Computed values

β-In0.25Ga1.75O3/β-Al0.5In0.5GaO3 heterojunction grown on β-In0.25Ga1.75O3(001) | a dielectric-dependent hybrid+SOC (remark: this method failed a lab check: barrier for holes) | hole barrier from the first layer into the second -0.181 eV
Sr0.5Ca0.5SnO3/KTaO3 on SrTiO3(001) | a dielectric-dependent hybrid+SOC | hole barrier from the first layer into the second -0.386 eV | theoretical first layer's gap 5.00 eV | theoretical second layer's gap 3.85 eV